* FeRuCo3Ni3 (P-4m2), 1 + 1 superlattice: PBE calculated electronic band gap 0.00 eV
* Ge2P2Te, sheet: PBE+D3 work function 4.86 eV
* AuCu3-type ThSn₃: LDA (VWN) calculated electronic band gap 0.00 eV; vs expt.: band gap = 0 eV (L1_2, a metal, no gap)
* Zn₄P₂IBr (P3m1, trigonal), m/n superlattice, m = 1, n = 1: PBE+D3(BJ) density 4.534 g/cm^3, mean distance to the closest neighbouring atom 2.386 Å, lattice parameter a 4.012 Å, lattice parameter c 13.93 Å, mean separation ⟨d⟩ between iodine and its 3 closest neighbors 2.772 Å, mean separation ⟨d⟩ between bromine and its 3 closest neighbors 2.653 Å
* Mg₆O₄SeS (P3̄m1, trigonal), m/n superlattice, m = 1, n = 1: PBE (remark: doubtful: it includes the strain energy of another functional's geometry) enthalpy of formation -2.00 eV/atom
* LaCoNiGe₂ (lanthanum cobalt nickel germanide) (P4/mmm, tetragonal), m/n superlattice, m = 2, n = 2: PET-OMat-S (machine-learned potential) enthalpy of formation -0.64 eV/atom
* B2NP (R3m): PBE V/N 8.9 Å³/atom
* GaTe (gallium monotelluride), 2D form, parallel-stacked bilayer with Te in the hollow position: PBE+D3(BJ) lattice parameter a 4.078 Å, mean distance to the closest neighbouring atom 2.561 Å, thickness between the outermost atoms 13.29 Å, interlayer separation d (center to center) 8.285 Å
* In2SeS, sheet, two layers, turned 180°, Se over In: HSE06 (remark: doubtful) valence band maximum below the vacuum level 6.50 eV
* InS (indium(II) sulfide), 2D form: SevenNet-0+D3(BJ) (machine-learned potential) enthalpy of formation -0.54 eV/atom
* Ti₂Mo₂CN₃ (P3m1, trigonal): PBEsol enthalpy of formation -0.90 eV/atom
* In₂AlGaSb₄ (indium aluminum gallium antimonide) (R3m, rhombohedral), m/n superlattice, m = 1, n = 1: PET-OMat-S (machine-learned potential) enthalpy of formation -0.11 eV/atom
* WSe₂ (tungsten(IV) selenide), 2D form, bilayer, 180° twist, Se above a hollow site: HSE06@PBE (remark: doubtful: the step to a band edge, which was taken from another method's bands, may not hold here) calculated electronic band gap 1.94 eV
* ordered LiCl₀.₅Br₀.₅ (Pmc2₁, orthorhombic): PBEsol V/N 22.2 Å³/atom
* AuInSe₂ (gold indium selenide), 2D form, bilayer, 180° twist, Au on top of Au: PBE+D3 calculated electronic band gap 0.00 eV
* Bi₂Se₂Te, 2D form, 2L, parallel orientation, Se eclipsing Se: HSE06@PBE calculated electronic band gap 1.44 eV
* Mn2AsP (P21/c), 2 + 2 superlattice: PBEsol largest on-site spin moment 1.572 Bohr magnetons
* Co-Ta compound CoTa₂ (Fm3̄m, cubic): PBE electronic density of states near the Fermi level (within about 0.4 eV) 1.181 states/eV per atom, spin polarisation of the electronic states near the Fermi level 9.91 %, largest on-site spin moment 0.449 Bohr magnetons
* TaSe₂ (tantalum(IV) selenide), 2D form, bilayer, 180° twist, Se on top of Se: SCAN electronic density of states near the Fermi level (within about 0.2 eV) 0.772 states/eV per atom
* Mg₂SeSO₂ (R3m, rhombohedral), m/n superlattice, m = 2, n = 2: PBEsol enthalpy of formation -1.29 eV/atom
* PdBrCl (Cc), 1 + 1 superlattice: LDA harmonic mean of the directional hole effective masses 1.362 m_0, highest Gamma-point phonon wavenumber of the calculated cell 320.4 cm-1
* Ag₂TaNbO₆ (silver tantalum niobium oxide) (R3̄, rhombohedral), m/n superlattice, m = 1, n = 1: PBEsol enthalpy of formation -1.99 eV/atom
* PtPdSiGe (Pmc21), 1 + 1 superlattice: SCAN (remark: doubtful: it includes the strain energy of another functional's geometry) enthalpy of formation -0.62 eV/atom
* ordered AlAs₀.₅P₀.₅ (Pmmn, orthorhombic), m/n superlattice, m = 2, n = 2: GFN1-xTB (tight binding) bulk modulus B 88 GPa